## Rh(111) surface carrying 12.1 adsorbed bromine atoms per nm², with no termination before adsorption, 0.75 nm² cell
r2SCAN+rVV10 results
remark: a rebuilt layer, which a real surface needn't reach; from a provisional projection; r2SCAN+rVV10's magnetism here may be an artefact
mean Br-Rh ICOHP (added Br bonded to 2 Rh, with at least one of those over 0.6 Å above it): -2.49 eV
mean Br-Rh bond order ICOBI (added Br bonded to 2 Rh, with at least one of those over 0.6 Å above it): 0.42